{"formula": "pristine tungsten (110) surface", "case": "one impact of a neutral 50 eV Ar atom, 75° off-normal incidence, aimed along a line 1.79 Å from one top-layer W atom and 1.24 Å from another, substrate temperature 0 K, depths relative to the highest substrate atom, negative above it", "xc": "r2SCAN molecular dynamics", "remark": "one trajectory, not a mean", "projectile depth d(t = 0.8 fs) [Å]": -4.28, "projectile depth d(t = 5 fs) [Å]": -4.12, "projectile depth d(t = 9.2 fs) [Å]": -3.95, "projectile depth d(t = 13.4 fs) [Å]": -3.78, "projectile depth d(t = 17.6 fs) [Å]": -3.61, "projectile depth d(t = 21.8 fs) [Å]": -3.44}
{"formula": "silicon (111) terminated atop every surface silicon atom by hydrogen, with 5.2 hydrogen per nm² exchanged for fluorine", "case": "one impact of a neutral 50 eV Ar atom, normal incidence, aimed 0.1 Å from the highest Si atom, on a line passing 0.10 Å from an H 1.5 Å above the top and 0.10 Å from an Si at the top, slab at 0 K, depths below the host's highest atom, negative above it", "xc": "r2SCAN molecular dynamics", "remark": "one trajectory, not a mean", "projectile depth d(t = 23.8 fs) [Å]": -1.22, "projectile depth d(t = 31.4 fs) [Å]": -0.61, "projectile depth d(t = 107 fs) [Å]": 1.12, "projectile depth d(t = 224 fs) [Å]": 0.54, "projectile depth d(t = 290 fs) [Å]": -1.24, "projectile depth d(t = 345.5 fs) [Å]": -3.08}
{"formula": "α-quartz SiO2(0001) with 9.7 geminal silanols per nm²", "case": "one impact of a neutral 25 eV Ar atom, incident along the normal, on a line that passes 1.53 Å from O at the top and 1.77 Å from H 0.1 Å below the top, slab at 0 K, depths below the host's highest atom, negative above it", "xc": "r2SCAN molecular dynamics", "remark": "one trajectory, not a mean", "projectile depth d(t = 33.9 fs) [Å]": 0.18, "projectile depth d(t = 46.9 fs) [Å]": 0.65, "projectile depth d(t = 106 fs) [Å]": 0.80, "projectile depth d(t = 163.2 fs) [Å]": -0.10, "projectile depth d(t = 212.1 fs) [Å]": -1.30, "projectile depth d(t = 248.9 fs) [Å]": -2.51}
{"formula": "fluorinated monoclinic HfO2(-111) at a coverage of 18.3 F nm⁻²", "case": "one impact of a neutral 35 eV Ar atom, normal incidence (polar angle 0°), impact parameter 0.1 Å to the highest atom (F), 0.08 Å to F 1.8 Å above the top and 0.69 Å to Hf at the top, slab temperature 0 K, depths below the host's topmost atom, negative above", "xc": "r2SCAN molecular dynamics", "remark": "one trajectory, not a mean", "projectile depth d(t = 82.7 fs) [Å]": -2.87, "projectile depth d(t = 124 fs) [Å]": -3.22, "projectile depth d(t = 166 fs) [Å]": -3.57}